{"compound": "the second transition state in the aqueous cleavage of the Ta-N bond of TaO(OH)2-NHTaO(OH)2 (a cluster model of the oxidised surface of a nitride of Ta) by HF2⁻", "system": "3 further explicit waters, etchant at 1 mol/L, a path on which the metal first binds the new group; at this point: Ta-N breaks and H transfer", "method": "B3LYP-D4/C-PCM", "tantalum–nitrogen separation along the bond to the leaving group [Å]": 3.522, "modulus of the imaginary frequency ω_i [cm^-1]": 48}